DFT results

When an O atom (bonded to 1 In and 3 Zn; to 1 In and 2 Zn without the defect; 3.32 Å from the defect) at an O vacancy (charge 0; the missing O was bonded to 2 In and 1 Ga; nearest metals In at 1.0 Å, In at 2.2 Å, Ga at 2.9 Å, Ga at 3.4 Å and Zn at 3.7 Å) in amorphous InGaZnO4 quenched at 270 K/ps is calculated with r²SCAN (remark: such values missed their lab check; a learned potential made the glass; the structure isn't a minimum in HSE06), the ¹⁷O quadrupole coupling constant (C_Q) is 1.58 MHz and the quadrupolar asymmetry is 0.78.